Simulation summary

LAK on r2SCAN geometries run on amorphous phase of InGaZnO4 (270 K/ps quench), H on metal at an O vacancy holding one H (charge -1; with two electrons trapped on metals) (remark: such values missed their lab check, which had only other elements; a learned potential made the glass; most sites may ionize in a larger cell; some sites aren't minima in HSE06; most sites include a lasting rearrangement of the glass; most sites are probably less stable than at charge +1) finished: average absolute value of C_Q(²H) across 22 sites = 0.068 MHz, lower end of the range of ²H C_Q magnitudes at 22 sites = 0.039 MHz, largest absolute ²H quadrupole coupling constant C_Q among 22 sites = 0.103 MHz, 1σ scatter of absolute ²H C_Q values over 22 sites = 0.019 MHz, size of the quadrupole coupling C_Q of ²H (mean over the 6 sites where it's bonded to 1 Ga) = 0.079 MHz, size of the quadrupole coupling C_Q of ²H (mean over the 3 sites where it's bonded to 1 Ga and 1 Zn) = 0.070 MHz